Simulation summary

According to DFT-r2SCAN, Ti3RuPd4 in P4/mmm has a DOS near EF (about ±0.2 eV) of 0.490 states/eV per atom. At the DFT-PBEsol level, a (1 1 0) slab of RhNiCuGa in F-43m (t_film = 10.2 Å) shows a DOS near EF (about ±0.2 eV) of 0.670 states/eV per atom. At the DFT (LDA) level, a (1 1 0) slab of CuZnAs in F-43m (t_film = 8.1 Å) shows a DOS near EF (about ±0.2 eV) of 0.198 states/eV per atom. At the DFT-HSE06 level, a (0 0 1) slab of AgAuTe in C2/m (t_film = 16.7 Å) shows a DOS near EF (about ±0.2 eV) of 0.107 states/eV per atom. At the DFT-PBEsol level, the (100) surface of Ti3SnC in P4/mbm (8.9 Å film) shows a DOS near EF (about ±0.2 eV) of 0.945 states/eV per atom. According to DFT-PBEsol, a (1 0 0) slab of TiPt2Cu in I4/mmm (t_film = 3.9 Å) has a DOS near EF (about ±0.2 eV) of 0.946 states/eV per atom. At the HISS level, a (110) film of Co2AlSi (about 8 Å thick (on the ordered crystal's own axes), with Zn for the outermost Al) shows a DOS near EF (about ±0.2 eV) of 0.199 states/eV per atom, a spin polarisation near the Fermi level of 22.97 % and a maximum spin magnetic moment on a single atom of 1.563 μ_B. According to DFT (LDA), a (1 1 0) slab of HfTiAuCu in P4mm (t_film = 11.6 Å) has a DOS near EF (about ±0.2 eV) of 0.726 states/eV per atom.